{"compound": "amorphous InGaZnO4 (cooled at 3 K/ps)", "system": "O atom (of a hydroxyl; neighbours Ga at 2.04 Å (which has 5 O), Zn at 2.16 Å (5 O), In at 2.18 Å (6 O); H at 1.001 Å; 1.0 Å from the defect) at interstitial H (charge +1; as a hydroxyl; nearest metals Zn at 2.3 Å, Ga at 2.4 Å, Zn at 2.4 Å, In at 2.6 Å and Zn at 2.7 Å), 1 eV broadening, energy scale calibrated to ZnO's measured peak", "method": "r2SCAN with a full core hole", "remark": "not checked against measurements; a learned potential made the glass", "peak cross-section of the O K-edge absorption (the only peak) [Mb]": 1.29}
{"compound": "amorphous In-Zn-O with In:Zn = 1:5", "system": "O atom (bonded to 1 In and 3 Zn; 3.05 Å from the defect) at interstitial H (charge -1; as a hydroxyl; nearest metals Zn at 2.4 Å, Zn at 2.4 Å, Zn at 2.6 Å, Zn at 2.8 Å and In at 2.9 Å)", "method": "r2SCAN", "remark": "not checked against measurements; a learned potential made the glass; it may ionize in a larger cell; metals trap two of the electrons, and in HSE06 such forms are almost never as stable as charge +1; without the cell's charged background, about 0.2 eV higher per unit of positive charge; with the core hole its sign may differ", "initial-state O 1s binding-energy shift (relative to its element's mean in the defect-free film) [eV]": 0.05, "initial-state O 1s binding-energy shift (relative to the same atom without the defect) [eV]": -0.03}
{"compound": "tetragonal (P42/nmc) Hf0.5Zr0.5O2 doped with Mg on 3.12% of the cation sites, with compensating vacancies on 1.56% and uncompensated vacancies on 1.56% of the O sites", "system": "stress-free, one quasi-random Zr16Hf15MgO62 cell", "method": "HSE06 on r2SCAN+rVV10 geometries", "remark": "the same calculation in r2SCAN+rVV10 missed its lab check", "energy relative to the polar Pca21 phase [meV per formula unit]": 33.9}
{"compound": "wurtzite gallium mononitride", "space_group": "No. 186", "system": "complex formed by a B dopant on a Ga site and the Li interstitial, charge +1, Cs symmetry, local vibrational mode: the 5th highest of 9, in a phonon gap", "method": "r2SCAN", "share of the mode's kinetic energy (on the defect's Li)": 0.28, "share of the mode's kinetic energy (on an N 1.69 Å from the defect's B)": 0.22, "share of the mode's kinetic energy (on an N 1.67 Å from the defect's B)": 0.17, "share of the mode's kinetic energy (on an N 1.58 Å from the defect's B)": 0.15, "share of the mode's kinetic energy (on a Ga 2.25 Å from the defect's Li, the higher in share of 2 such)": 0.03, "share of the mode's kinetic energy (on a Ga 2.25 Å from the defect's Li, the lower in share of 2 such)": 0.02}
{"compound": "zinc-blende cadmium(II) telluride", "system": "Si interstitial", "method": "r2SCAN+rVV10 with HSE06 band edges", "remark": "a lower state may be missing", "lowest stable charge [e]": 0.00}
{"compound": "aqueous [Cd(HSO4)(H2O)5]⁺", "system": "octahedral, singlet, ligand bound by 1 sulfuryl O, protonated at sulfuryl O; ligand, in any protonation state: sulfate", "method": "ωB97M-V/SMD//B3LYP-D4 with no outer waters", "intrinsic atomic orbital charge on Cd [e]": 1.60, "intrinsic atomic orbital charge on the hydrogen sulfate ligand [e]": -0.94, "mean intrinsic atomic orbital charge per water ligand [e]": 0.07, "intrinsic atomic orbital charge on the most positive H [e]": 0.440}
{"compound": "a-In–Ga–Zn–O with cation ratio In:Ga:Zn = 3:1:2", "system": "In atom (with a share of the trapped electrons; neighbours O at 2.20, 2.28, 2.29 and 2.38 Å; H at 1.83 Å; nearest metal Ga at 2.63 Å; 1.83 Å from the defect) at an O vacancy with one H 2.8 Å away (charge -1; as H on metal; the missing O was bonded to 1 In, 1 Ga and 2 Zn; the metals nearest to the vacant site are Ga at 1.5 Å, In at 1.8 Å, Zn at 2.7 Å, Zn at 2.9 Å and Zn at 3.0 Å)", "method": "r2SCAN", "remark": "not checked against measurements; a learned potential made the glass; it may ionize in a larger cell; metals trap two of the electrons, and in HSE06 such forms are almost never as stable as charge +1; without the cell's charged background, about 0.2 eV higher per unit of positive charge; with the core hole its sign may differ", "initial-state In 1s binding-energy shift (relative to its element's mean in the defect-free film) [eV]": -0.18, "initial-state In 1s binding-energy shift (relative to the same atom without the defect) [eV]": -0.33}
{"compound": "O(2×2)/Ru(0001) surface with hcp-site O at 1/4 ML coverage", "system": "surface Ru atom (bonded to 9 Ru, and to Br and Ti of the adsorbate; 1.2 Å below the adsorbate-free surface's top heavy atom; one of 2 alike) beside reacted TiBr4 (split into Br3Ti (on O and Ru) and Br (on Ru)), coverage 0.99 per nm²", "method": "r2SCAN on r2SCAN+rVV10 geometries", "remark": "other products may be lower", "Bader charge of Ru (ground state) [e]": 0.05, "Bader charge of Ru (with the core hole, counting its charge) [e]": -0.23}
{"compound": "gas-phase protolysis TiCpCl3 + N2H4 → Ti(NH2NH)Cl3 + CpH", "method": "PW6B95-D3(BJ)//ωB97X-D3(BJ)", "remark": "the same calculation in ωB97M-V missed its lab check on transition metals' reaction enthalpies", "reaction enthalpy at 298 K [kJ/mol]": 39.3}
{"compound": "clean Ti(0001)", "system": "ordered monolayer of the amine C12H27N (R-NH2 → RNH2*, R = dodecyl), 3.85 molecules per nm², 2 per cell", "method": "optB88-vdW on rev-vdW-DF2 geometries", "remark": "not checked against measurements; r2SCAN+rVV10's magnetism here may be an artefact; noisy by about 0.05 eV", "work function of the uncoated surface [eV]": 4.58}
{"compound": "Hf(CH3NCH2)(N(CH3)2)3 adsorbed on Si-terminated HfSi(210) (axes b < c < a)", "method": "rev-vdW-DF2", "net Bader charge on the adsorbate [e]": -0.73, "work function change on adsorption (one adsorbate per 2.14 nm²) [eV]": -0.71, "highest harmonic wavenumber of the adsorbate [cm-1]": 3075}
{"compound": "amorphous In-Ga-Zn oxide (In:Ga:Zn = 1:2:1)", "system": "Ga atom (bonded to 5 O; 3.61 Å from the defect) at an O vacancy (charge 0; the missing O was bonded to 1 In and 3 Ga; nearest metals Ga at 1.4 Å, In at 2.0 Å, Ga at 2.3 Å, Ga at 2.6 Å and Ga at 3.5 Å)", "method": "r2SCAN", "remark": "such values missed their lab check; a learned potential made the glass", "quadrupole coupling C_Q of ⁷¹Ga [MHz]": 6.9, "field-gradient asymmetry η": 0.69}
{"compound": "Cl⁻-induced Mo–O bond scission in the MoO3 model cluster MoO2(OH)-OMoO2OH in water", "system": "3 further explicit waters, etchant at 1 mol/L, an alternative to the lowest path found, a path on which the metal first binds the new group", "method": "r2SCAN-D4/SMD//B3LYP-D4", "remark": "this method missed its lab check; the metal has fewer neighbors than in many solids, so may react far more easily than its film; the metal may hold too few waters; ωB97M-V's barriers on metals are below measured ones; forms with a further bridge, which can be much lower, were left out", "Gibbs energy barrier at 25 °C (largest rise from the reactants or any minimum reached first) [kJ/mol]": 37.0}
{"compound": "pristine (001) facet of m-HfO2", "system": "Ru atom (bonded to 10 C) of intact adsorbed RuCp2, coverage 0.95 per nm²", "method": "r2SCAN+rVV10", "remark": "the surface is metastable, as it has a lower form; a bond of the surface opens", "shortest bond length Ru-C [Å]": 2.15, "longest bond length Ru-C [Å]": 2.19, "height above the adsorbate-free surface's top heavy atom [Å]": 3.6}
{"compound": "beta-gallium sesquioxide", "space_group": "No. 12", "system": "Rh dopant on a Ga site, octahedral Ga site, neutral, averaged over directions", "method": "PBEsol (partly with r2SCAN force constants) + T-matrix and Boltzmann transport", "remark": "the same calculation in r2SCAN missed its lab check", "threshold defect concentration (lowering the lattice thermal conductivity at 300 K by 10%) [cm⁻³]": 3.1e+20}
{"compound": "fluorinated m-ZrO2(-111), F areal density 18.0 × 10¹⁴ cm⁻²", "system": "ligand transfer F* + Al(C2H5)3 → C2H5* + AlF(C2H5)2, which hands C2H5 to a top Zr atom (originally bonded to 5 F and 3 O), 1.33 nm² cell", "method": "r2SCAN+rVV10", "remark": "not checked against measurements; the starting site has a lower form; the surface is metastable, as it has a lower form", "adsorption energy before reaction (negative if bound) [eV]": -0.95, "reaction energy (from the separated reactants to the separated products) [eV]": 0.07, "reaction energy (from the separated reactants to the adsorbed products, before desorption) [eV]": -1.44, "desorption energy of the gaseous product [eV]": 1.52}